Q: What does r2SCAN+D3(BJ) give for tetragonal hafnium telluride Hf3Te2 (space group I4/mmm) (+4.5% uniaxial deformation along [100]) (remark: without LO-TO splitting)?
A: The highest zone-center phonon frequency is 177 cm⁻¹.